DFT results

MACE-MPA-0 (machine-learned potential) run on O3RbSn2Tl (space group R-3m) finished: bulk modulus B0 = 18 GPa
r2SCAN run on NiPt2 (space group Immm), spins ferromagnetic finished: total magnetic moment per atom = 0.6 μB/atom
MACE-MPA-0 (machine-learned potential) run on zinc zirconate (space group Pnma) finished: bulk modulus B0 = 170 GPa
LDA run on La2Ni3 (space group Cmce), +2% uniaxial strain along [001] finished: density of states within about 0.2 eV of the Fermi energy = 0.839 states/eV per atom, strain energy per atom = 1.029 meV atom⁻¹, uniaxial stress (tension positive) = 0.922 GPa
HSE12s+SOC run on AuPd2Pt (space group P4/mmm), +2% biaxial strain in the (001) plane finished: density of states within about 0.2 eV of the Fermi energy = 0.849 states/eV per atom, Fermi-surface average of vF = 3.847 10⁵ m/s, mean in-plane stress σ∥ (positive = tensile) = 2.000 GPa
HSE06 run on CaTl2Bi2 (space group I4/mmm) finished: average volume per atom = 34 Å³/atom
r²SCAN-L run on CaPt2ZnSi (space group P4/nmm) finished: average volume per atom = 18 Å³/atom
WC run on Se6Sr3W (space group C2/m) finished: computed VBM–CBM gap = 0.0 eV
r2SCAN run on CdCu2S4 (space group I41/a) finished: density ρ = 4.793 g/cm³, average nearest-neighbour interatomic distance = 2.290 Å, unit cell dimension a = 6.717 Å, unit-cell parameter c = 11.30 Å, mean bond length between the S site and its 2 nearest neighbours = 2.227 Å
WC run on Br2HTl (space group I4/mcm) finished: bulk modulus B0 = 20 GPa
MACE-MPA-0 (machine-learned potential) run on As3PbZn2 (space group Cm) finished: lowest ω_opt(Γ) (< 0 if imaginary) = 46.91 cm⁻¹
r2SCAN run on Bi2O6Te (space group Cmce), at 9 GPa finished: longest Te–neighbour distance in the first coordination sphere = 1.922 Å, volume change = -6.405 %
SevenNet-0 (machine-learned potential) run on CsLaO6Pb2 (space group P4/mmm) finished: Voigt–Reuss–Hill shear modulus = 54.78 GPa, polycrystalline Young's modulus (Hill) = 139.8 GPa, second-order elastic constant C11 = 189.5 GPa, second-order elastic constant C12 = 59.45 GPa, second-order elastic constant C13 = 58.94 GPa, second-order elastic constant C33 = 204.4 GPa
BEEF-vdW run on Hg3PbTe4 (space group P-43m) finished: bulk modulus B0 = 26 GPa
rMS-RPBEl run on S3Sb3ScTe3 (space group Pm) finished: computed VBM–CBM gap = 0.4 eV
r²SCAN+D3(BJ)+SOC run on FrKNaAs (space group P-3m1) (remark: doubtful: it relaxed to a cell whose proportions differ from the given one's by over 8%) finished: average volume per atom = 38 Å³/atom
HSE06+D3 run on HS2V (space group R3m), +3% uniaxial strain along [1-100] finished: computed VBM–CBM gap = 1.6 eV
PET-OMat-S (machine-learned potential) run on Hf4Ir2Co (space group R-3m) finished: bulk modulus B0 = 163 GPa
PET-OMat-S (machine-learned potential) run on Al5Rh (space group P4/mmm) finished: ΔEf = -0.3 eV/atom
rev-vdW-DF2 run on Au2PRbSe4 (space group I222), +2.25% biaxial strain in the (001) plane finished: hole effective mass (harmonic mean over directions) = 0.799 m₀
BEEF-vdW run on Cd2NiC10N4O8H14Cl4 (space group P-1) finished: total magnetic moment per atom = 0.0 μB/atom
B3LYP run on tetragonal double perovskite AgAuCl6Cs2, +0.8% uniaxial strain along [001] finished: computed minimum direct band gap = 1.585 eV
optB88-vdW run on MnFeCo3Pd3 (space group P4mm), on the lattice of MnFeCo3Ni3 finished: total magnetic moment per atom = 1.0 μB/atom
r²SCAN+rVV10 run on Cu3Nb2S8 (space group P-3m1) finished: average volume per atom = 22 Å³/atom